DFT results

AlAsTe2 in R3m | DFT (PBEsol) | bulk modulus K 41 GPa
orthorhombic Tl2ICl in #38, +0.5% biaxial strain in the (001) plane | TASK | calculated minimum vertical band gap 3.343 eV
trigonal Ti5S2Se6Te2 in #156 | r2SCAN+rVV10 | calculated bandgap 0.00 eV
tetragonal PdPtGe in #129 | r2SCAN meta-GGA | E_f -0.47 eV atom⁻¹